compound; space group; system; method; result
trigonal Hf3ZrO2Te2; P3m1, No. 156; -; r²SCAN; "second-order elastic constant C33 249.2 GPa; second-order elastic constant C44 39.07 GPa; isotropic Poisson ratio (VRH) 0.360; speed of sound (longitudinal, polycrystalline) 4.080 km s⁻¹; polycrystalline transverse sound velocity 1.909 km s⁻¹; θD from elastic constants 245.7 K"
rhombohedral TaW6Al; R-3m, No. 166; -; HSE06; "second-order elastic constant C33 498.3 GPa; second-order elastic constant C44 102.8 GPa; isotropic Poisson ratio (VRH) 0.314; speed of sound (longitudinal, polycrystalline) 5.102 km s⁻¹; polycrystalline transverse sound velocity 2.659 km s⁻¹; θD from elastic constants 352.2 K"
trigonal MoReGaC; P-3m1, No. 164; -; HSE06; "second-order elastic constant C33 330.0 GPa; second-order elastic constant C44 86.15 GPa; isotropic Poisson ratio (VRH) 0.405; speed of sound (longitudinal, polycrystalline) 4.720 km s⁻¹; polycrystalline transverse sound velocity 1.888 km s⁻¹; θD from elastic constants 270.4 K"
hexagonal Sc2InTe; P6_3/mmc, No. 194; -; r²SCAN; "second-order elastic constant C33 101.8 GPa; second-order elastic constant C44 55.79 GPa; isotropic Poisson ratio (VRH) 0.287; speed of sound (longitudinal, polycrystalline) 4.368 km s⁻¹; polycrystalline transverse sound velocity 2.386 km s⁻¹; θD from elastic constants 268.7 K"
CSe2; P42/mnm; at 0.5 GPa; rVV10; "second-order elastic constant C33 15.32 GPa; second-order elastic constant C44 4.25 GPa; isotropic Poisson ratio (VRH) 0.399"
HgTa2O6; P42/mnm; -; GGA-PBEsol; "second-order elastic constant C33 307.8 GPa; second-order elastic constant C44 44.21 GPa; isotropic Poisson ratio (VRH) 0.354; speed of sound (longitudinal, polycrystalline) 5.357 km s⁻¹; polycrystalline transverse sound velocity 2.545 km s⁻¹; θD from elastic constants 364.9 K"
tetragonal TiIrNi2Ge2; P4mm, No. 99; -; GGA-PBEsol; "second-order elastic constant C33 306.8 GPa; second-order elastic constant C44 13.57 GPa; isotropic Poisson ratio (VRH) 0.423; speed of sound (longitudinal, polycrystalline) 4.817 km s⁻¹; polycrystalline transverse sound velocity 1.764 km s⁻¹; θD from elastic constants 251.4 K"
trigonal CdGeTeO6; P312, No. 149; -; GGA-PBEsol; "second-order elastic constant C33 146.0 GPa; second-order elastic constant C44 39.04 GPa; isotropic Poisson ratio (VRH) 0.313; speed of sound (longitudinal, polycrystalline) 5.735 km s⁻¹; polycrystalline transverse sound velocity 2.991 km s⁻¹; θD from elastic constants 434.7 K"
VRuGa; P63/mmc; on the lattice of VNiGa; GGA-PBEsol; "second-order elastic constant C33 496.7 GPa; second-order elastic constant C44 31.07 GPa; isotropic Poisson ratio (VRH) 0.388; speed of sound (longitudinal, polycrystalline) 6.443 km s⁻¹; polycrystalline transverse sound velocity 2.752 km s⁻¹; θD from elastic constants 400.7 K"
tetragonal K2HgSiTe4; I-42m, No. 121; -; GGA-PBEsol; "second-order elastic constant C33 49.85 GPa; second-order elastic constant C44 5.60 GPa; isotropic Poisson ratio (VRH) 0.302; speed of sound (longitudinal, polycrystalline) 2.423 km s⁻¹; polycrystalline transverse sound velocity 1.290 km s⁻¹; θD from elastic constants 135.1 K"
tetragonal Ta2WGe2; P4/mbm, No. 127; -; HSE06; "second-order elastic constant C33 296.1 GPa; second-order elastic constant C44 142.1 GPa; isotropic Poisson ratio (VRH) 0.283; speed of sound (longitudinal, polycrystalline) 5.106 km s⁻¹; polycrystalline transverse sound velocity 2.810 km s⁻¹; θD from elastic constants 370.1 K"
tetragonal MgCd4STe4; I-4m2, No. 119; keeping the MgHg4STe4 lattice; GGA-PBEsol; "second-order elastic constant C33 49.75 GPa; second-order elastic constant C44 19.16 GPa; isotropic Poisson ratio (VRH) 0.345; speed of sound (longitudinal, polycrystalline) 3.382 km s⁻¹; polycrystalline transverse sound velocity 1.644 km s⁻¹; θD from elastic constants 172.5 K"
CsSnPBr6; P312; -; GGA-PBEsol; "second-order elastic constant C33 12.22 GPa; second-order elastic constant C44 4.92 GPa; isotropic Poisson ratio (VRH) 0.411; speed of sound (longitudinal, polycrystalline) 2.072 km s⁻¹; polycrystalline transverse sound velocity 0.806 km s⁻¹; θD from elastic constants 80.10 K"
rhombohedral Sc2In2GaN5; R-3m, No. 166; -; HSE06; "second-order elastic constant C33 414.8 GPa; second-order elastic constant C44 93.74 GPa; isotropic Poisson ratio (VRH) 0.283; speed of sound (longitudinal, polycrystalline) 7.259 km s⁻¹; polycrystalline transverse sound velocity 3.994 km s⁻¹; θD from elastic constants 589.6 K"
rhombohedral KBiSn2O6; R3, No. 146; -; HSE06; "second-order elastic constant C33 206.9 GPa; second-order elastic constant C44 72.62 GPa; isotropic Poisson ratio (VRH) 0.268; speed of sound (longitudinal, polycrystalline) 5.657 km s⁻¹; polycrystalline transverse sound velocity 3.187 km s⁻¹; θD from elastic constants 443.4 K"
rhombohedral COSe; R3m, No. 160; -; rVV10; "second-order elastic constant C33 42.82 GPa; second-order elastic constant C44 3.07 GPa; isotropic Poisson ratio (VRH) 0.273"
trigonal InAl5As3Bi3; P3m1, No. 156; keeping the InAl5As3Sb3 lattice; r²SCAN; "second-order elastic constant C33 125.1 GPa; second-order elastic constant C44 27.60 GPa; isotropic Poisson ratio (VRH) 0.290; speed of sound (longitudinal, polycrystalline) 4.379 km s⁻¹; polycrystalline transverse sound velocity 2.381 km s⁻¹; θD from elastic constants 263.4 K"
trigonal KPtO6I; P312, No. 149; -; r²SCAN; "second-order elastic constant C33 50.28 GPa; second-order elastic constant C44 16.99 GPa; isotropic Poisson ratio (VRH) 0.295; speed of sound (longitudinal, polycrystalline) 4.296 km s⁻¹; polycrystalline transverse sound velocity 2.315 km s⁻¹; θD from elastic constants 308.3 K"
trigonal ZrTi4S10; P-3m1, No. 164; -; r²SCAN+D3(BJ); "second-order elastic constant C33 44.25 GPa; second-order elastic constant C44 13.65 GPa; isotropic Poisson ratio (VRH) 0.210"
trigonal CaH2S2; P-3m1, No. 164; keeping the SrH2S2 lattice; rVV10; "second-order elastic constant C33 11.37 GPa; second-order elastic constant C44 5.59 GPa; isotropic Poisson ratio (VRH) 0.201"
tetragonal Cs2N3Br; P4/mbm, No. 127; -; GGA-PBEsol; "second-order elastic constant C33 28.35 GPa; second-order elastic constant C44 8.08 GPa; isotropic Poisson ratio (VRH) 0.270; speed of sound (longitudinal, polycrystalline) 2.648 km s⁻¹; polycrystalline transverse sound velocity 1.486 km s⁻¹; θD from elastic constants 164.7 K"
Hf2PdSb3; P-4m2; -; GGA-PBEsol; "second-order elastic constant C33 181.8 GPa; second-order elastic constant C44 30.76 GPa; isotropic Poisson ratio (VRH) 0.343; speed of sound (longitudinal, polycrystalline) 3.994 km s⁻¹; polycrystalline transverse sound velocity 1.955 km s⁻¹; θD from elastic constants 235.2 K"
tetragonal Rb2TeO2F4; I4/m, No. 87; -; HSE06; "second-order elastic constant C33 25.45 GPa; second-order elastic constant C44 6.24 GPa; isotropic Poisson ratio (VRH) 0.291; speed of sound (longitudinal, polycrystalline) 2.338 km s⁻¹; polycrystalline transverse sound velocity 1.270 km s⁻¹; θD from elastic constants 155.3 K"
Ba2CoCuN; P4/mmm; on the lattice of Ba2CoAuN; GGA-PBEsol; "second-order elastic constant C33 239.8 GPa; second-order elastic constant C44 16.91 GPa; isotropic Poisson ratio (VRH) 0.283; speed of sound (longitudinal, polycrystalline) 4.007 km s⁻¹; polycrystalline transverse sound velocity 2.205 km s⁻¹; θD from elastic constants 259.4 K"
trigonal CrMo3C2N2; P3m1, No. 156; -; GGA-PBEsol; "second-order elastic constant C33 842.5 GPa; second-order elastic constant C44 273.0 GPa; isotropic Poisson ratio (VRH) 0.222; speed of sound (longitudinal, polycrystalline) 9.119 km s⁻¹; polycrystalline transverse sound velocity 5.454 km s⁻¹; θD from elastic constants 848.4 K"
tetragonal RbGaHf2O6; P4/mmm, No. 123; -; GGA-PBEsol; "second-order elastic constant C33 392.6 GPa; second-order elastic constant C44 49.74 GPa; isotropic Poisson ratio (VRH) 0.274; speed of sound (longitudinal, polycrystalline) 6.129 km s⁻¹; polycrystalline transverse sound velocity 3.418 km s⁻¹; θD from elastic constants 466.3 K"
δ-gallium selenide; -; -; rVV10; "second-order elastic constant C33 38.66 GPa; second-order elastic constant C44 8.57 GPa; isotropic Poisson ratio (VRH) 0.265"
tetragonal ScAgGe2; P4/nmm, No. 129; -; GGA-PBEsol; "second-order elastic constant C33 145.1 GPa; second-order elastic constant C44 52.35 GPa; isotropic Poisson ratio (VRH) 0.280; speed of sound (longitudinal, polycrystalline) 4.780 km s⁻¹; polycrystalline transverse sound velocity 2.644 km s⁻¹; θD from elastic constants 337.4 K"
tetragonal BaRu2BiP; I4mm, No. 107; -; HSE12s; "second-order elastic constant C33 62.42 GPa; second-order elastic constant C44 32.59 GPa; isotropic Poisson ratio (VRH) 0.292; speed of sound (longitudinal, polycrystalline) 3.703 km s⁻¹; polycrystalline transverse sound velocity 2.006 km s⁻¹; θD from elastic constants 235.1 K"
tetragonal Cs2TiClBr5; I4mm, No. 107; keeping the Cs2HfClBr5 lattice; r²SCAN; "second-order elastic constant C33 14.68 GPa; second-order elastic constant C44 6.61 GPa; isotropic Poisson ratio (VRH) 0.251; speed of sound (longitudinal, polycrystalline) 2.039 km s⁻¹; polycrystalline transverse sound velocity 1.175 km s⁻¹; θD from elastic constants 117.8 K"
tetragonal NbRu5CoAl5; I-4m2, No. 119; -; r²SCAN; "second-order elastic constant C33 379.1 GPa; second-order elastic constant C44 118.0 GPa; isotropic Poisson ratio (VRH) 0.272; speed of sound (longitudinal, polycrystalline) 6.835 km s⁻¹; polycrystalline transverse sound velocity 3.828 km s⁻¹; θD from elastic constants 533.8 K"
hexagonal Sr2CoCuP2; P-6m2, No. 187; -; r²SCAN; "second-order elastic constant C33 120.6 GPa; second-order elastic constant C44 40.39 GPa; isotropic Poisson ratio (VRH) 0.263; speed of sound (longitudinal, polycrystalline) 5.335 km s⁻¹; polycrystalline transverse sound velocity 3.027 km s⁻¹; θD from elastic constants 368.5 K"